Computed values

Langmuir–Hinshelwood step RuF₅* + AlH₃* → AlH₃F* + RuF₄* on Ru(0001) | harmonic transition-state theory on rev-vdW-DF2 (remark: this method missed its lab check on barriers) | log10 of the forward rate constant in site⁻¹ s⁻¹ at 200 °C and unit coverages: 10.7 | log10 of the forward rate constant in site⁻¹ s⁻¹ at 300 °C and unit coverages: 11.1 | log10 of the forward rate constant in site⁻¹ s⁻¹ at 400 °C and unit coverages: 11.3 | common logarithm of the rate constant of the back reaction in s⁻¹ per site, at 300 °C and unit coverages: -9.0
the reaction MoO2Cl2* → MoO2Cl* + Cl* on Mo(110) precovered with 10.7 H per nm², 1.12 nm² cell | harmonic transition-state theory on r2SCAN+rVV10//rev-vdW-DF2 (remark: the same calculation in rev-vdW-DF2 missed its lab check on clean surfaces' barriers; the layer rearranges into a higher form than its reference, and a lower one may exist; it may split as it lands; may be too fast, as any rise to the separated fragments isn't counted) | log10(k_f/s⁻¹) at 200 °C: 8.0 | log10(k_f/s⁻¹) at 300 °C: 8.8 | log10(k_f/s⁻¹) at 400 °C: 9.5